Computed values

HSE06 gives a nearest-neighbor C_{Al}–Ga_{Al} pair in α-Al2O3 (ground-state configuration in each charge state) (remark: the supercell may bias an open shell's anisotropy; not checked against measurements) a CTL (+2/+1) referenced to the valence band edge, cell volume changed hydrostatically by -1.5% of 0.618 eV, a CTL (+2/+1) referenced to the valence band edge, cell volume changed hydrostatically by +1.5% of 0.685 eV, an ε(+2/+1) − E_VBM at -2% biaxial (001) strain of 0.525 eV, an ε(+2/+1) − E_VBM at +2% biaxial (001) strain of 0.591 eV, an ε(+2/+1) − E_VBM for the lowest-energy orientation under [100] uniaxial stress at -1% strain of 0.632 eV and an ε(+2/+1) − E_VBM for the lowest-energy orientation under [100] uniaxial stress at +1% strain of 0.650 eV. HSE06 predicts that Al on Si's site next to As on Si's site in alpha-quartz SiO2 (P3221) (in its lowest form at each charge) (remark: the supercell may bias an open shell's anisotropy; its two charges lie on unlike sites or axes; not checked against measurements) has a CTL (+1/0) referenced to the valence band edge, cell volume changed hydrostatically by -1.5% of 0.434 eV, a CTL (+1/0) referenced to the valence band edge, cell volume changed hydrostatically by +1.5% of 0.419 eV, an ε(+1/0) − E_VBM at -2% biaxial (001) strain of 0.460 eV, an ε(+1/0) − E_VBM at +2% biaxial (001) strain of 0.382 eV, an ε(+1/0) − E_VBM for the lowest-energy orientation under [100] uniaxial stress at -1% strain of 0.425 eV and an ε(+1/0) − E_VBM for the lowest-energy orientation under [100] uniaxial stress at +1% strain of 0.402 eV. HSE06 predicts that Ca on La's site next to a vacancy of O in rhombohedral LaAlO3 (R-3c) (in its lowest form at each charge) (remark: rough, as the host's stress is far from linear; the pair may not be bound; the supercell may bias an open shell's anisotropy; its two charges lie on unlike sites or axes; not checked against measurements) has a CTL (0/-1) referenced to the valence band edge, cell volume changed hydrostatically by -1.5% of 4.131 eV, a CTL (0/-1) referenced to the valence band edge, cell volume changed hydrostatically by +1.5% of 4.140 eV, an ε(0/-1) − E_VBM at +2% biaxial (001) strain of 4.087 eV, an ε(0/-1) − E_VBM for the lowest-energy orientation under [100] uniaxial stress at -1% strain of 4.048 eV and an ε(0/-1) − E_VBM for the lowest-energy orientation under [100] uniaxial stress at +1% strain of 4.090 eV. HSE06 predicts that a nearest-neighbor Mg_{Ga}–Va_{P} pair in zinc-blende GaP (No. 216) (ground-state configuration in each charge state) (remark: not checked against measurements) has a CTL (-1/-2) referenced to the valence band edge, cell volume changed hydrostatically by -1.5% of 1.594 eV, a CTL (-1/-2) referenced to the valence band edge, cell volume changed hydrostatically by +1.5% of 1.636 eV, a defect level (-1/-2) above Ev with -2% biaxial strain in the (001) plane, in the energetically preferred orientation of 1.367 eV, a defect level (-1/-2) above Ev with +2% biaxial strain in the (001) plane, in the energetically preferred orientation of 1.447 eV, an ε(-1/-2) − E_VBM for the lowest-energy orientation under [110] uniaxial stress at -1% strain of 1.508 eV and an ε(-1/-2) − E_VBM for the lowest-energy orientation under [110] uniaxial stress at +1% strain of 1.568 eV. HSE06 gives a nearest-neighbor O_{C}–Ti_{Si} pair in 4H-SiC (ground-state configuration in each charge state) (remark: not checked against measurements) a CTL (+2/+1) referenced to the valence band edge, cell volume changed hydrostatically by -1.5% of 1.592 eV, a CTL (+2/+1) referenced to the valence band edge, cell volume changed hydrostatically by +1.5% of 1.535 eV, an ε(+2/+1) − E_VBM at -2% biaxial (001) strain of 1.595 eV, an ε(+2/+1) − E_VBM at +2% biaxial (001) strain of 1.373 eV, an ε(+2/+1) − E_VBM for the lowest-energy orientation under [100] uniaxial stress at -1% strain of 1.535 eV and an ε(+2/+1) − E_VBM for the lowest-energy orientation under [100] uniaxial stress at +1% strain of 1.514 eV. HSE06 predicts that a nearest-neighbor La_{Hf}–P_{Si} pair in hafnon (HfSiO4) (ground-state configuration in each charge state) (remark: its two charges lie on unlike sites or axes; not checked against measurements) has a CTL (0/-2) referenced to the valence band edge, cell volume changed hydrostatically by -1.5% of 6.036 eV, a CTL (0/-2) referenced to the valence band edge, cell volume changed hydrostatically by +1.5% of 5.880 eV, an ε(0/-2) − E_VBM at -2% biaxial (001) strain of 5.964 eV, an ε(0/-2) − E_VBM at +2% biaxial (001) strain of 5.947 eV, an ε(0/-2) − E_VBM for the lowest-energy orientation under [100] uniaxial stress at -1% strain of 5.962 eV and an ε(0/-2) − E_VBM for the lowest-energy orientation under [100] uniaxial stress at +1% strain of 5.957 eV. HSE06 predicts that a nearest-neighbor B_{C}–O_{C} pair in C (No. 227) (ground-state configuration in each charge state) has a CTL (+1/0) referenced to the valence band edge, cell volume changed hydrostatically by -1.5% of 1.362 eV, a CTL (+1/0) referenced to the valence band edge, cell volume changed hydrostatically by +1.5% of 1.272 eV, a defect level (+1/0) above Ev with -2% biaxial strain in the (001) plane, in the energetically preferred orientation of 1.208 eV, a defect level (+1/0) above Ev with +2% biaxial strain in the (001) plane, in the energetically preferred orientation of 0.921 eV, an ε(+1/0) − E_VBM for the lowest-energy orientation under [110] uniaxial stress at -1% strain of 1.222 eV and an ε(+1/0) − E_VBM for the lowest-energy orientation under [110] uniaxial stress at +1% strain of 1.142 eV. HSE06 predicts that Co_{Zn} in zinc-blende ZnTe (ground-state configuration in each charge state) (remark: not checked against measurements) has a CTL (0/-1) referenced to the valence band edge, cell volume changed hydrostatically by -1.5% of 1.609 eV, a CTL (0/-1) referenced to the valence band edge, cell volume changed hydrostatically by +1.5% of 1.653 eV, a defect level (0/-1) above Ev with -2% biaxial strain in the (001) plane, in the energetically preferred orientation of 1.540 eV, a defect level (0/-1) above Ev with +2% biaxial strain in the (001) plane, in the energetically preferred orientation of 1.551 eV, an ε(0/-1) − E_VBM for the lowest-energy orientation under [110] uniaxial stress at -1% strain of 1.572 eV and an ε(0/-1) − E_VBM for the lowest-energy orientation under [110] uniaxial stress at +1% strain of 1.607 eV. HSE06 gives a nearest-neighbor Zr_{In}–O_{i} pair in bixbyite In2O3 (No. 206) (ground-state configuration in each charge state) (remark: the pair may not be bound; the supercell may bias an open shell's anisotropy; not checked against measurements) a CTL (+2/+1) referenced to the valence band edge, cell volume changed hydrostatically by -1.5% of 0.246 eV, a CTL (+2/+1) referenced to the valence band edge, cell volume changed hydrostatically by +1.5% of 0.347 eV, a defect level (+2/+1) above Ev with -2% biaxial strain in the (001) plane, in the energetically preferred orientation of 0.213 eV, a defect level (+2/+1) above Ev with +2% biaxial strain in the (001) plane, in the energetically preferred orientation of 0.349 eV, an ε(+2/+1) − E_VBM for the lowest-energy orientation under [110] uniaxial stress at -1% strain of 0.284 eV and an ε(+2/+1) − E_VBM for the lowest-energy orientation under [110] uniaxial stress at +1% strain of 0.311 eV. HSE06 gives a nearest-neighbor C_{O}–S_{O} pair in baddeleyite-type HfO2 (ground-state configuration in each charge state) (remark: the supercell may bias an open shell's anisotropy; its two charges lie on unlike sites or axes; not checked against measurements) a CTL (+1/0) referenced to the valence band edge, cell volume changed hydrostatically by -1.5% of 3.065 eV, a CTL (+1/0) referenced to the valence band edge, cell volume changed hydrostatically by +1.5% of 3.048 eV, an ε(+1/0) − E_VBM at -2% biaxial (001) strain of 3.071 eV, an ε(+1/0) − E_VBM at +2% biaxial (001) strain of 3.092 eV, a CTL (+1/0) referenced to the valence band edge at -1% strain, uniaxial loading along [100] of 3.025 eV and a CTL (+1/0) referenced to the valence band edge at +1% strain, uniaxial loading along [100] of 3.084 eV. HSE06 gives a nearest-neighbor Pt_{Si}–S_{Si} pair in c-Si (ground-state configuration in each charge state) (remark: the spin is unsure) a CTL (+1/0) referenced to the valence band edge, cell volume changed hydrostatically by -1.5% of 0.696 eV, a CTL (+1/0) referenced to the valence band edge, cell volume changed hydrostatically by +1.5% of 0.706 eV, a defect level (+1/0) above Ev with -2% biaxial strain in the (001) plane, in the energetically preferred orientation of 0.694 eV, a defect level (+1/0) above Ev with +2% biaxial strain in the (001) plane, in the energetically preferred orientation of 0.643 eV, an ε(+1/0) − E_VBM for the lowest-energy orientation under [110] uniaxial stress at -1% strain of 0.691 eV and an ε(+1/0) − E_VBM for the lowest-energy orientation under [110] uniaxial stress at +1% strain of 0.681 eV. HSE06 predicts that a nearest-neighbor N_{O}–H_{i} pair in hexagonal GeO2 (ground-state configuration in each charge state) (remark: the supercell may bias an open shell's anisotropy; not checked against measurements) has a CTL (+1/0) referenced to the valence band edge, cell volume changed hydrostatically by -1.5% of 1.379 eV, a CTL (+1/0) referenced to the valence band edge, cell volume changed hydrostatically by +1.5% of 1.356 eV, an ε(+1/0) − E_VBM at -2% biaxial (001) strain of 1.399 eV, an ε(+1/0) − E_VBM at +2% biaxial (001) strain of 1.316 eV, an ε(+1/0) − E_VBM for the lowest-energy orientation under [100] uniaxial stress at -1% strain of 1.378 eV and an ε(+1/0) − E_VBM for the lowest-energy orientation under [100] uniaxial stress at +1% strain of 1.357 eV. HSE06 predicts that a nearest-neighbor Al_{Hf}–Ti_{Hf} pair in ordered Hf0.5Zr0.5O2 (No. 7) (atomically ordered alloy, global-minimum geometry for each charge state q) (remark: the pair may not be bound; the supercell may bias an open shell's anisotropy; not checked against measurements) has a CTL (-2/-3) referenced to the valence band edge, cell volume changed hydrostatically by -1.5% of 5.303 eV, a CTL (-2/-3) referenced to the valence band edge, cell volume changed hydrostatically by +1.5% of 5.173 eV, an ε(-2/-3) − E_VBM at -2% biaxial (001) strain of 5.347 eV, an ε(-2/-3) − E_VBM at +2% biaxial (001) strain of 5.198 eV, a CTL (-2/-3) referenced to the valence band edge at -1% strain, uniaxial loading along [100] of 5.209 eV and a CTL (-2/-3) referenced to the valence band edge at +1% strain, uniaxial loading along [100] of 5.260 eV. HSE06 gives a nearest-neighbor Fe_{Ga}–Li_{Ga} pair in wurtzite GaN (No. 186) (ground-state configuration in each charge state) (remark: the spin is unsure; not checked against measurements) a CTL (0/-1) referenced to the valence band edge, cell volume changed hydrostatically by -1.5% of 0.662 eV, a CTL (0/-1) referenced to the valence band edge, cell volume changed hydrostatically by +1.5% of 0.682 eV, an ε(0/-1) − E_VBM at -2% biaxial (001) strain of 0.595 eV, an ε(0/-1) − E_VBM at +2% biaxial (001) strain of 0.630 eV, an ε(0/-1) − E_VBM for the lowest-energy orientation under [100] uniaxial stress at -1% strain of 0.621 eV and an ε(0/-1) − E_VBM for the lowest-energy orientation under [100] uniaxial stress at +1% strain of 0.653 eV. HSE06 gives a nearest-neighbor La_{Zr}–H_{i} pair in ZrSiO4 (No. 141) (ground-state configuration in each charge state) (remark: the supercell may bias an open shell's anisotropy; not checked against measurements) a CTL (+2/0) referenced to the valence band edge, cell volume changed hydrostatically by -1.5% of 0.183 eV, a CTL (+2/0) referenced to the valence band edge, cell volume changed hydrostatically by +1.5% of 0.194 eV, an ε(+2/0) − E_VBM at -2% biaxial (001) strain of 0.311 eV, an ε(+2/0) − E_VBM at +2% biaxial (001) strain of 0.063 eV, an ε(+2/0) − E_VBM for the lowest-energy orientation under [100] uniaxial stress at -1% strain of 0.209 eV and an ε(+2/0) − E_VBM for the lowest-energy orientation under [100] uniaxial stress at +1% strain of 0.151 eV. HSE06 predicts that a nearest-neighbor C_{As}–Ga_{As} pair in zinc-blende GaAs (ground-state configuration in each charge state) (remark: the spin is unsure) has a CTL (+1/0) referenced to the valence band edge, cell volume changed hydrostatically by -1.5% of 0.150 eV, a CTL (+1/0) referenced to the valence band edge, cell volume changed hydrostatically by +1.5% of 0.188 eV, a defect level (+1/0) above Ev with +2% biaxial strain in the (001) plane, in the energetically preferred orientation of 0.027 eV, an ε(+1/0) − E_VBM for the lowest-energy orientation under [110] uniaxial stress at -1% strain of 0.090 eV and an ε(+1/0) − E_VBM for the lowest-energy orientation under [110] uniaxial stress at +1% strain of 0.158 eV.